Computed values

1. InP, Mn at the In position, ground-state configuration in each charge state: DD-r2SCAN (1−/0) level relative to the valence band maximum 0.23 eV, pressure derivative of the (0/-1) level position above the valence-band maximum 10 meV/GPa, pressure coefficient of EC − ε(0/-1) 77 meV/GPa; vs experiment: InP (F-43m): defect level above the valence band = 0.21 eV (for Mn, acceptor, substitutional, temperature-dependent resistivity)